monoclinic AgYSr2Te4 (space group P2/m) was studied in r²SCAN+SOC, where its hole effective mass m_h* harmonically averaged over directions equals 0.456 m_0.

Within r2SCAN, MgCd2ZnSe4 (space group R3m) is found to have a hole effective mass m_h* harmonically averaged over directions of 0.354 m_0.

rhombohedral ordered Rb2S0.5Se0.5 (space group R-3m) was studied in LDA (remark: doubtful), where its hole effective mass m_h* harmonically averaged over directions equals 2.611 m_0.

Within r2SCAN, triclinic Al3Gd2LaTe6 (space group P1) (remark: doubtful: the gap is so narrow that the bands may be inverted) is found to have a hole effective mass m_h* harmonically averaged over directions of 0.073 m_0.